Simulation summary

1. BaCdSe2 (space group Pnma), (212) facet: r2SCAN+rVV10 surface energy 0.59 J/m²
2. Co8Pd (space group I4/mmm): r²SCAN energy of formation 0.04 eV per atom
3. Rb2CuTaS4 (space group Fddd): HSE calculated band gap 3.42 eV
4. CaO4Sb2 (space group C2/m): r2SCAN+rVV10 net moment 0.00 μB per atom
5. Ti3Nb2Ge3 (space group P63/mcm): r²SCAN volume 16.8 Å³ per atom
6. PPb2Pd3 (space group Cmc2_1), interstitial hydrogen: r²SCAN binding energy of one added H atom -0.61 eV, volume that one added H atom takes up 6.9 Å³, change of the cell's net moment with one H atom added 0.00 μB
7. FLa3Mo4O16 (space group P-1): r²SCAN volume 15.5 Å³ per atom
8. In2Pd8Te (space group P4/mmm): r²SCAN volume 16.9 Å³ per atom
9. CaF4S2Y2 (space group I4/mmm), (100) facet: r²SCAN surface energy 0.85 J/m²
10. Si2ThW (space group Pnma): r2SCAN+rVV10 net moment 0.00 μB per atom
11. O6Pb2TiZr (space group P4mm): DD-RSH-CAM with spin-orbit coupling calculated excess of the least direct gap over the band gap by DD-RSH-CAM 0.46 eV
12. Ce2Ir12Ge7 (space group P-6): r²SCAN energy of formation -0.51 eV per atom
13. MgPtF6 (space group R-3): r²SCAN shear modulus 30 GPa, Young's modulus 71 GPa
14. BaCu2Se4Sn (space group Ama2): HSE calculated least direct gap 1.63 eV, calculated band gap with spin-orbit coupling 1.57 eV, density 5.39 g/cm³, energy above competing phases -28 meV/atom [experimental value: band gap = 1.72 eV (orthorhombic), density = 5.501 g/cm³ (orthorhombic, calculated from X-ray cell)]
15. BiS5Sc7 (space group Cmcm): r2SCAN+rVV10 elongation of the equilibrium shape 1.29, flatness of the equilibrium shape 1.038, share of the equilibrium shape on its main form of face 56 %, mean surface energy of the equilibrium shape 0.99 J/m², formation energy of a 5 nm particle -1.643 eV per atom, sphericity of the equilibrium shape 0.88
16. PbPo2 (space group I4/mcm): r2SCAN+rVV10 shear modulus 15 GPa, Young's modulus 39 GPa
17. chalcopyrite MgSb2Sn: r²SCAN bulk modulus 40 GPa
18. Co47Ga16V (space group Fmm2): r²SCAN volume 11.5 Å³ per atom
19. Lu8Y7FeO16(O2)8 (space group Cm): PBE0 volume 12.3 Å³ per atom
20. In2Mg3S6 (space group R3): r²SCAN shear modulus 17 GPa, Young's modulus 45 GPa
21. Tb2Co2In (space group Cmmm), (061) surface: r²SCAN surface energy 1.26 J/m²
22. LaN3V (space group P1), (001) facet: r²SCAN surface energy 0.90 J/m²
23. Ga3SiCN3 (space group Pm): r2SCAN+rVV10 density-of-states mass of the electrons 0.26 mₑ, density-of-states mass of the holes 1.14 mₑ, electrons' least distance to the next band, among the states near their edge 1.67 eV, electron mass in the lightest direction 0.23 mₑ, electron mass in the heaviest direction 0.29 mₑ, distance from the electrons' edge to the other spin's 0.00 eV
24. Ag16Zn8ZrSi7Se32 (space group I-4), (103) surface: r²SCAN surface energy 0.42 J/m²